Computed values

According to r2SCAN+rVV10, Mg5NbO6 (C2/m, no. 12) (remark: doubtful: a missing or small moment may come from starting with too little spin, or none) has a formation enthalpy of -2.54 eV/atom. At the PBEsol+D3(BJ) level, AgBi3Se6 (P-1, no. 2) (remark: doubtful: it relaxed to a cell whose proportions differ from the given one's by over 8%) shows a formation enthalpy of -0.19 eV/atom. At the mBEEF level, AlNi2Y (P4/mmm, no. 123) shows a formation enthalpy of -0.46 eV/atom. At the PET-OMat-S (machine-learned potential) level, Pb3SSeTe (P3m1) shows a formation enthalpy of -0.50 eV/atom. At the r²SCAN level, Cl6LaLi2Na (R3, no. 146) shows a formation enthalpy of -2.32 eV/atom. According to MACE-MPA-0 (machine-learned potential), Nb6RhNi (Pm-3) has a formation enthalpy of -0.19 eV/atom. At the SCAN level, Li4MgZn3As4 (P-43m) shows a formation enthalpy of -0.63 eV/atom. At the WC level, Cd5STe4 (I-4, no. 82) (remark: doubtful: it includes the strain energy of another functional's geometry) shows a formation enthalpy of -0.41 eV/atom.